DFT results

r2SCAN+SOC predicts that tetragonal yttrium dicarbide [I4/mmm] has a density of states within about 0.4 eV of the Fermi level of 0.241 states/eV per atom. r²SCAN gives the (100) surface plane of SrTiNiAs2 (strontium titanium nickel arsenide) [I-4m2] (thickness t = 5.9 Å) a mean distance to the nearest neighbour of 2.552 Å, a distance between the film's outermost nuclei of 4.376 Å and a shortest distance between two atoms of 2.317 Å. GGA-PBEsol gives Y2Se2Te [Immm] a lowest optical phonon at the zone centre (negative if imaginary) of 35.33 cm⁻¹. vdW-DF-cx predicts that a neutral native tellurium interstitial (Te_i) in Mg2CdHgTe4 (magnesium cadmium mercury telluride) [I-4] (supercell size: 32 atoms) has a computed widest gap near the Fermi level of 0.691 eV and a computed gap between filled and empty levels of 0.691 eV. HSE predicts that a neutral O vacancy in AcCuTeO6 [P312] (27-atom cell) (remark: doubtful: two programs disagree under PBEsol) has a computed gap between filled and empty levels of 2.411 eV, a net spin moment of the cell of 4 μB and a largest spin moment on one atom of 1.117 μB. HISS gives the (010) surface plane of Rh2Pd13 intermetallic [P-1] (thickness t = 11.6 Å) a density of states within about 0.2 eV of the Fermi level of 0.380 states/eV per atom, a spin polarisation near the Fermi level of -53.50 % and a largest spin moment on one atom of 1.802 μB. MACE-MPA-0 (machine-learned potential) predicts that Au2ZnMgRb2Te4 [C222] has a formation energy of -0.69 eV/atom. GGA-PBEsol gives YPb3 intermetallic [Pm-3m] a bulk modulus of 57 GPa. r²SCAN predicts that a neutral vacant niobium site (Va_Nb) (next to 2 Ge and 8 Si) in W2Nb2Ge3Si5 [Pmm2] (supercell size: 24 atoms) has a mean outward shift of the defect site's first shell of neighbours of -0.047 Å and a largest shift of a host atom of 0.082 Å. r²SCAN gives a phosphorus-for-nitrogen substitution (P_N) (site 1 of 2) in Sc5N4 (scandium nitride) [R-3m] (6.25% P doping) a lattice constant a of 3.241 Å, a lattice constant c of 39.63 Å, a mean distance from the doped site to its 6 nearest neighbours of 2.426 Å and a change in volume per atom of 3.235 %. mBEEF gives the (100) surface plane of MgPbS2 (magnesium lead sulfide) [C2/m] (thickness t = 5.6 Å) an electron affinity of 2.84 eV. WC gives RuPt2NiAl4 intermetallic [I4/mmm] a density of states within about 0.4 eV of the Fermi level of 0.347 states/eV per atom. PET-OMat-S (machine-learned potential) gives a gallium-for-tin substitution (Ga_Sn) in TiSnSe4 (titanium tin selenide) [P-3m1] (1 out of 8) (remark: doubtful: it includes the strain energy of another functional's geometry) a substitution energy of 0.33 eV. r2SCAN+D4 predicts that Zn3Cd2S2Se3(11-20) [R3m] (thickness t = 4.0 Å) has an ionization energy of 6.12 eV. GGA-PBEsol gives S substituting for Br (next to 2 Tl) in Cs2Tl3Br5 [C2/m] (1 in 15) a net spin moment of the cell of 1 μB and a largest spin moment on one atom of 0.351 μB. r²SCAN gives a rhodium-for-silicon substitution (Rh_Si) in chalcopyrite-type zinc silicon phosphide (12.5% Rh doping) a lattice constant a of 5.380 Å, a lattice constant c of 10.43 Å, a mean distance from the doped site to its 4 nearest neighbours of 2.263 Å and a change in volume per atom of 0.054 %.